SiBiS [C2/m, #12] | r2SCAN+rVV10 | mean Si-site bond distance (CN = 2): 2.156 Å